Task: estimate the MACE-MPA-0+D3(BJ) (machine-learned potential) result for IrSb2 [P21/c].
Answer: ΔHf -0.41 eV atom⁻¹

Task: estimate the DFT (r2SCAN) result for CuHfTe2Ti5 [Amm2, No. 38].
Answer: ΔHf -0.39 eV atom⁻¹

Q: What does SevenNet-0 (machine-learned potential) give for NbW2Mo8 [C2/m]?
A: The ΔHf is -0.06 eV atom⁻¹.

Q: What does r2SCAN+SOC give for Au3Sn [Cmcm, No. 63] (remark: doubtful: it includes the strain energy of another functional's geometry)?
A: The ΔHf is 0.00 eV atom⁻¹.